Calculated properties

Task: estimate the LAK on r2SCAN geometries result for an In atom (bonded to 5 O at 2.08 to 2.19 Å) in amorphous phase of In-Ga-Zn-O with 2:1:2 cation stoichiometry (pristine, quenched model 6) (remark: such values missed their lab check, which had only other elements; a learned potential made the glass).
Answer: ¹¹⁵In C_Q -54 MHz

Q: What does HSE06 on r2SCAN geometries give for an In atom (bonded to 4 O and 1 H; to 5 O without the defect; 1.96 Å from the defect) at an O vacancy holding one H (charge +1; as H on metal; the missing O was bonded to 2 In and 2 Zn; nearest metals Zn at 1.9 Å, In at 2.3 Å, Zn at 2.6 Å, In at 2.7 Å and Zn at 3.1 Å) in amorphous In-Zn oxide (In:Zn = 1:2) (remark: such values missed their lab check, which had only other elements; a learned potential made the glass; the sign means little, as η is near 1)?
A: The ¹¹⁵In C_Q is 286 MHz.

Q: What does LAK on r2SCAN geometries give for an In atom (bonded to 6 O at 2.09 to 2.53 Å) in amorphous ternary oxide containing indium and gallium in a mole ratio of 2 to 1 (pristine, quenched model 6) (remark: such values missed their lab check, which had only other elements; a learned potential made the glass)?
A: The ¹¹⁵In C_Q is -208 MHz.

Task: estimate the DFT-r2SCAN result for an In atom (bonded to 5 O; to 6 O without the defect; 3.44 Å from the defect) at interstitial H (charge +1; as a hydroxyl; nearest metals Zn at 2.4 Å, In at 2.6 Å, Zn at 2.8 Å, In at 2.9 Å and In at 2.9 Å) in amorphous ternary oxide containing indium and zinc in a mole ratio of 2 to 1 (remark: such values missed their lab check, which had only other elements; a learned potential made the glass).
Answer: ¹¹⁵In C_Q -196 MHz and electric field gradient asymmetry parameter 0.24

Task: estimate the DFT-r2SCAN result for an In atom (bonded to 5 O; 3.64 Å from the defect) at an O vacancy (charge +2; the missing O was bonded to 4 In; nearest metals In at 2.4 Å, In at 2.4 Å, In at 2.6 Å, In at 2.7 Å and In at 3.6 Å) in amorphous ternary oxide containing indium and zinc in a mole ratio of 5 to 1 (remark: such values missed their lab check, which had only other elements; a learned potential made the glass).
Answer: ¹¹⁵In C_Q -325 MHz and electric field gradient asymmetry parameter 0.16

Q: What does LAK on r2SCAN geometries give for an In atom (bonded to 6 O; to 5 O without the defect; 2.40 Å from the defect) at interstitial H (charge -1; as a hydroxyl; nearest metals Ga at 2.4 Å, In at 2.4 Å, In at 2.5 Å, In at 2.7 Å and In at 3.5 Å) in amorphous ternary oxide containing indium and gallium in a mole ratio of 3 to 1 (remark: such values missed their lab check, which had only other elements; a learned potential made the glass; metals trap two of the electrons, and in HSE06 such forms are almost never as stable as charge +1; includes a lasting rearrangement of the glass)?
A: The ¹¹⁵In C_Q is 243 MHz.

Q: What does LAK on r2SCAN geometries give for an In atom (bonded to 5 O; 3.96 Å from the defect) at an O vacancy (charge +2; the missing O was bonded to 2 In and 1 Zn; nearest metals Zn at 1.9 Å, In at 1.9 Å, In at 2.3 Å, In at 3.1 Å and In at 3.2 Å) in amorphous In-Ga-Zn oxide (In:Ga:Zn = 4:1:1) (remark: such values missed their lab check, which had only other elements; a learned potential made the glass; the sign means little, as η is near 1)?
A: The ¹¹⁵In C_Q is -208 MHz.

Task: estimate the DFT-r2SCAN result for an In atom (bonded to 6 O; to 7 O without the defect; 2.45 Å from the defect) at an O vacancy (charge +2; the missing O was bonded to 2 In and 2 Ga; nearest metals In at 2.0 Å, Ga at 2.3 Å, Ga at 2.4 Å, In at 2.5 Å and In at 3.5 Å) in amorphous In-Ga oxide (In:Ga = 1:2) (remark: such values missed their lab check, which had only other elements; a learned potential made the glass).
Answer: ¹¹⁵In C_Q -150 MHz and electric field gradient asymmetry parameter 0.74

Q: What does HSE06 on r2SCAN geometries give for an In atom (bonded to 5 O and 1 H; to 6 O without the defect; 1.88 Å from the defect) at an O vacancy with two H 3.6 and 3.9 Å away (charge +2; as one H on metal and a hydroxyl; the missing O was bonded to 1 In and 3 Zn; the metals nearest to the vacant site are Zn at 1.7 Å, Zn at 2.2 Å, Zn at 2.2 Å, In at 2.5 Å and Zn at 3.0 Å) in amorphous In-Ga-Zn oxide (In:Ga:Zn = 2:1:3) (remark: such values missed their lab check, which had only other elements; a learned potential made the glass)?
A: The ¹¹⁵In C_Q is -80 MHz.

Task: estimate the DFT-r2SCAN result for an In atom (bonded to 5 O; 2.83 Å from the defect) at an O vacancy holding one H (charge -1; as H on metal; the missing O was bonded to 2 In and 2 Zn; nearest metals In at 1.7 Å, In at 2.0 Å, Zn at 2.3 Å, Zn at 2.9 Å and Ga at 3.6 Å) in amorphous In-Ga-Zn oxide (In:Ga:Zn = 5:1:3) (remark: such values missed their lab check, which had only other elements; a learned potential made the glass; it may ionize in a larger cell; metals trap two of the electrons, and in HSE06 such forms are almost never as stable as charge +1).
Answer: ¹¹⁵In C_Q 252 MHz and electric field gradient asymmetry parameter 0.48

Q: What does r2SCAN with semicore states give for an In atom (bonded to 5 O at 2.04 to 2.26 Å) in a-InGaZnO$_{4}$ (cooling rate 3 K/ps) (pristine, quenched model 6) (remark: such values missed their lab check, which had only other elements; a learned potential made the glass)?
A: The ¹¹⁵In C_Q is 111 MHz.

Task: estimate the DFT-r2SCAN result for an In atom (bonded to 5 O; 3.64 Å from the defect) at an O vacancy with one H 2.4 Å away (charge -1; as H on metal; the missing O was bonded to 1 In and 2 Ga; the metals nearest to the vacant site are Ga at 1.3 Å, In at 1.9 Å, Ga at 2.2 Å, Ga at 3.6 Å and In at 3.6 Å) in amorphous ternary oxide containing indium and gallium in a mole ratio of 1 to 1 (remark: such values missed their lab check, which had only other elements; a learned potential made the glass; metals trap two of the electrons, and in HSE06 such forms are almost never as stable as charge +1).
Answer: ¹¹⁵In C_Q -226 MHz and electric field gradient asymmetry parameter 0.77

Task: estimate the DFT-r2SCAN result for an In atom (bonded to 4 O and 1 H; to 6 O without the defect; 1.87 Å from the defect) at interstitial H (charge -1; as H on metal; nearest metals Zn at 1.8 Å, In at 1.9 Å, Ga at 2.6 Å, Ga at 3.0 Å and In at 3.0 Å) in amorphous phase of In-Ga-Zn-O with 3:2:1 cation stoichiometry (remark: such values missed their lab check, which had only other elements; a learned potential made the glass; usually not the lowest form at this charge).
Answer: ¹¹⁵In C_Q 157 MHz and electric field gradient asymmetry parameter 0.86

Task: estimate the LAK on r2SCAN geometries result for an In atom (bonded to 6 O; 3.15 Å from the defect) at interstitial H (charge +1; as a hydroxyl; nearest metals In at 2.5 Å, In at 2.6 Å, In at 2.7 Å, In at 2.8 Å and In at 2.9 Å) in amorphous In2O3 (remark: such values missed their lab check, which had only other elements; a learned potential made the glass).
Answer: ¹¹⁵In C_Q 263 MHz

Q: What does r2SCAN with semicore states give for an In atom (bonded to 7 O at 2.20 to 2.52 Å) in amorphous phase of In-Ga-Zn-O with 5:1:6 cation stoichiometry (pristine, quenched model 7) (remark: such values missed their lab check, which had only other elements; a learned potential made the glass)?
A: The ¹¹⁵In C_Q is 152 MHz.

Q: What does LAK on r2SCAN geometries give for an In atom (neighbours O at 2.15, 2.18, 2.18 and 2.25 Å; H at 1.68 Å; nearest metal Ga at 2.84 Å; 1.68 Å from the defect) at an O vacancy holding one H (charge -1; as H on metal; the missing O was bonded to 1 In and 2 Ga; nearest metals Ga at 1.4 Å, Ga at 1.6 Å, In at 2.4 Å, Ga at 2.8 Å and Ga at 3.4 Å) in amorphous In-Ga oxide (In:Ga = 1:5) (remark: such values missed their lab check, which had only other elements; a learned potential made the glass; metals trap two of the electrons, and in HSE06 such forms are almost never as stable as charge +1)?
A: The ¹¹⁵In C_Q is -407 MHz and the electric field gradient asymmetry parameter is 0.30.

Task: estimate the DFT-r2SCAN result for an In atom (bonded to 6 O; 3.05 Å from the defect) at an O vacancy (charge +2; the missing O was bonded to 4 Zn; nearest metals Zn at 1.7 Å, Zn at 2.4 Å, Zn at 2.7 Å, Zn at 2.9 Å and In at 3.1 Å) in amorphous ternary oxide containing indium and zinc in a mole ratio of 1 to 5 (remark: such values missed their lab check, which had only other elements; a learned potential made the glass; includes a lasting rearrangement of the glass).
Answer: ¹¹⁵In C_Q 119 MHz and electric field gradient asymmetry parameter 0.71

Q: What does HSE06 on r2SCAN geometries give for an In atom (bonded to 7 O; to 6 O without the defect; 3.92 Å from the defect) at an O vacancy holding two H (charge +2; as one H on metal and a hydroxyl; the missing O was bonded to 1 In and 2 Ga; nearest metals Ga at 1.9 Å, Ga at 2.2 Å, In at 2.8 Å, In at 3.4 Å and In at 3.5 Å) in amorphous phase of In-Ga-Zn-O with 3:1:1 cation stoichiometry (remark: such values missed their lab check, which had only other elements; a learned potential made the glass)?
A: The ¹¹⁵In C_Q is -249 MHz.

Q: What does DFT-r2SCAN give for an In atom (bonded to 5 O; 3.98 Å from the defect) at interstitial H (charge -1; as H on metal; nearest metals In at 1.9 Å, Ga at 1.9 Å, Zn at 2.6 Å, Ga at 2.8 Å and Zn at 3.1 Å) in amorphous phase of In-Ga-Zn-O with 1:4:1 cation stoichiometry (remark: such values missed their lab check, which had only other elements; a learned potential made the glass; usually not the lowest form at this charge; includes a lasting rearrangement of the glass)?
A: The ¹¹⁵In C_Q is 127 MHz and the electric field gradient asymmetry parameter is 0.50.

Q: What does HSE06 on r2SCAN geometries give for an In atom (bonded to 6 O; to 5 O without the defect; 3.76 Å from the defect) at an O vacancy holding one H (charge -1; as H on metal; the missing O was bonded to 3 In; nearest metals In at 2.1 Å, In at 2.2 Å, In at 2.3 Å, Zn at 3.1 Å and Zn at 3.2 Å) in amorphous ternary oxide containing indium and zinc in a mole ratio of 1 to 1 (remark: such values missed their lab check, which had only other elements; a learned potential made the glass; it may ionize in a larger cell; metals trap two of the electrons, and in HSE06 such forms are almost never as stable as charge +1)?
A: The ¹¹⁵In C_Q is -367 MHz.

Task: estimate the r2SCAN with semicore states result for an In atom (bonded to 5 O at 2.03 to 2.48 Å) in amorphous phase of In-Ga-Zn-O with 1:1:4 cation stoichiometry (pristine, quenched model 6) (remark: such values missed their lab check, which had only other elements; a learned potential made the glass).
Answer: ¹¹⁵In C_Q -287 MHz